{"compound": "otherwise bare AlAs(110)", "system": "reaction AsH3(g) + CH3* → AsH2* + CH4(g) (exchange with a surface group; the molecule's H atom bonds to the surface group's C atom, and the rest of the molecule stays on the surface) at a surface Al atom, neighbouring As site occupied by H, cell area 1.36 nm²", "method": "transition-state theory on HSE06-D3(BJ)//r²SCAN+rVV10", "remark": "not checked against measurements; the barrier may be largely the molecule's release from another site", "log10 of the reaction rate per free site in s⁻¹ from the gas at 1 Torr and 400 °C": -3.3, "log10 of the reaction rate per free site in s⁻¹ from the gas at 1 Torr and 550 °C": -2.3, "log10 of the reaction rate per free site in s⁻¹ from the gas at 1 Torr and 700 °C": -1.6, "log10[k(400 °C)/s⁻¹], starting from the adsorbed state": -0.8, "log10[k(550 °C)/s⁻¹], starting from the adsorbed state": 1.5, "log10[k(700 °C)/s⁻¹], starting from the adsorbed state": 3.1}
{"compound": "amorphous InGaZnO4 quenched at 270 K/ps", "system": "O atom (bonded to 1 Ga and 3 Zn; 3.05 Å from the defect) at an O vacancy holding one H (charge -1; as H on metal; the missing O was bonded to 2 In and 2 Zn; nearest metals Zn at 1.9 Å, In at 2.0 Å, In at 2.5 Å, Zn at 2.8 Å and In at 3.5 Å)", "method": "DFT-r2SCAN", "remark": "such values missed their lab check; a learned potential made the glass; metals trap two of the electrons, and in HSE06 such forms are almost never as stable as charge +1; includes a lasting rearrangement of the glass", "¹⁷O quadrupolar coupling constant C_Q [MHz]": 2.25, "electric field gradient asymmetry parameter": 0.23}